Simulation summary

CsK3Sn4 (Cmcm) / r2SCAN meta-GGA / magnetic moment per atom: 0.00 μB/atom
TlMn3O6 (C2/m) / r2SCAN+U / cell volume per atom: 13.7 Å3/atom
CaCu3O4 (P4/mmm) / r2SCAN meta-GGA / cell volume per atom: 12.0 Å3/atom
Cs2SrCaBi2 (Pccm) / DFT (PBE) / magnetic moment per atom: 0.00 μB/atom
LiTiVO5 (Aem2) / HSE06 hybrid DFT / computed VBM–CBM gap: 3.93 eV
AlHSe (P-1) / r2SCAN+rVV10 / ΔHf: -0.58 eV atom⁻¹
Ag2SiSe3 (Cmc21) / DFT (PBE) / density ρ: 5.23 g/cm^3 / energy above the convex hull of competing phases: 16 meV per atom / cohesive energy per atom: 3.17 eV atom⁻¹
beta-potassium tetrafluoroargentate(II) / constrained RPA (on PBEsol's bands without spin) / on-site Coulomb repulsion U in the frontier d bands from constrained RPA: 2.7 eV / U/W for the frontier d manifold in the constrained random-phase approximation: 5.56 / ion-to-ion electron-transfer cost over the orbitals' spread due to hopping: 5.67
Ta3Ni4Be2Si2 (Immm) / DFT (PBE) / bulk modulus: 203 GPa
KMnHO (I212121) / r2SCAN+rVV10 / cell volume per atom: 15.2 Å3/atom
CsNa2I3 (Immm) / r2SCAN+rVV10 / bulk modulus: 14 GPa
K2Cu3InS4 (P42/mcm) / DFT (PBE) / density ρ: 3.96 g/cm^3 / energy above the convex hull of competing phases: 93 meV per atom / cohesive energy per atom: 3.29 eV atom⁻¹
La4Ni4O11 (C2/c) / r2SCAN+U / magnetic moment per atom: 0.21 μB/atom
Na3Au3Sb2 (R-3m) / r2SCAN meta-GGA / ΔHf: -0.43 eV atom⁻¹
calcium lanthanum sulphide (Cmc21) / r2SCAN meta-GGA / cell volume per atom: 26.4 Å3/atom
Lu2MgSe4 (Imma) / r2SCAN+rVV10 / modulus of rigidity (G): 36 GPa / Young modulus: 89 GPa
AlMo3O6 (R-3) / r2SCAN+U / maximum local magnetic moment: 1.72 μ_B / magnetic polarization J: 0.00 T
tribarium diphosphide (Immm) / DFT (PBE) / cell volume per atom: 44.7 Å3/atom
Rb2SiH6 (Fm-3m) / r2SCAN meta-GGA / density ρ: 2.55 g/cm^3 / energy above the convex hull of competing phases: -53 meV per atom / cohesive energy per atom: 2.50 eV atom⁻¹
SrCa2Ge2O7 (I4/mmm) / r2SCANh / computed smallest valence-to-conduction band separation at the same k-point: 4.20 eV / density ρ: 5.20 g/cm^3 / energy above the convex hull of competing phases: 89 meV per atom
MgFeF6 (C2/c) / r2SCAN+U / volumetric swelling on lithium uptake: 3.5 % / average Li intercalation voltage: 6.62 V / avg. E_bind of interstitial Li: 6.62 eV atom⁻¹ / lithium uptake in atoms per formula unit: 1 / decomposition energy after filling with lithium (negative if stable): 13 meV per atom
La3CO2I3 (P-1) / r2SCAN+rVV10 / density ρ: 5.64 g/cm^3 / energy above the convex hull of competing phases: 32 meV per atom / cohesive energy per atom: 5.79 eV atom⁻¹
CaGeF6 (P-31c) / r2SCAN meta-GGA / high-frequency dielectric constant ε∞ (r2SCAN): 2.00
RhAsTe (Pbca) / r2SCAN+rVV10 / cell volume per atom: 20.1 Å3/atom
BaI9 (Cm) / DFT (PBE) / density ρ: 1.49 g/cm^3 / cohesive energy per atom: 1.90 eV atom⁻¹
Ni2VGa (Fm-3m) / r2SCAN meta-GGA / modulus of rigidity (G): 47.5 GPa / Young modulus: 132 GPa
W3CoB (Cmcm), no spin / r2SCAN meta-GGA / computed VBM–CBM gap: 0.00 eV
Ce2W9O27 (Pmmm) / r2SCAN meta-GGA / cell volume per atom: 13.5 Å3/atom
KBaP (P63/mmc) / LAK / density ρ: 3.60 g/cm^3
CaLuPd6Ge (R3m) / DFT (PBEsol) / computed VBM–CBM gap: 0.00 eV
Bi2TcO5 (C2/m) / HSE06 hybrid DFT / density ρ: 8.31 g/cm^3
BaIn2Sb2 (P63/mmc) / r2SCAN+rVV10 / modulus of rigidity (G): 23 GPa / Young modulus: 58 GPa